{"formula": "H:Si(001)-2×1", "case": "reaction CH3(g) + H* → CH4(g) (abstraction by a radical) at a surface Si atom, computational cell spanning 2.36 nm^2", "xc": "r2SCAN+rVV10", "remark": "its k-points omit Γ, so the gap may be too wide", "vacuum-referenced highest occupied level of the unreacted slab [eV]": -5.38, "position of the initial slab's lowest empty electronic state relative to E_vac [eV]": -3.40, "vacuum-aligned highest occupied eigenvalue of the slab in the final state without any gas-phase product [eV]": -5.13}
{"formula": "N_O defect near the Al₂O₃-on-Al₀.₂₅Ga₀.₇₅N(0001) interface", "case": "4.5 Å deep in a-Al₂O₃ on N-face Al₀.₂₅Ga₀.₇₅N (0001̄), interface 2, 3 Al neighbours", "xc": "TASK", "remark": "one site in one model; the same calculation in HSE06 missed its lab check", "effective correlation energy U (negative for negative-U behavior), charge state 0 [eV]": 0.49}